crystal; space group; theory; remark; formation energy [eV/atom]
platinum indium germanide Pt5InGe; P4/mmm; AM05; -; -0.40
CsClF6; R-3m; DFT-LDA; -; -1.52
Zr2Sn; I4/mcm; r2SCAN+SOC; -; -0.51
intermetallic ScIr2Ga2; I4/mmm; HSE06 hybrid DFT; -; -0.69
ZnMgGeSe3S; P1; WC; -; -0.68
ZnSrBaB2O6; Cm; MACE-MPA-0 (machine-learned potential); -; -2.64
RbPN2; Fd-3m; GGA-PBEsol; doubtful; -0.63
ScInF6; Fm-3m; BLYP; doubtful: it includes the strain energy of another functional's geometry; -3.45
SrPtWO6; P312; r2SCAN meta-GGA; -; -2.02
intermetallic PdPt5Cu2; I4/mmm; AM05; doubtful: it includes the strain energy of another functional's geometry; -0.06
lithium lanthanum sulfide Li2LaS3; P-3m1; GGA-PBEsol; -; -1.38
Ti2ZrC3; Immm; r2SCAN meta-GGA; -; -0.98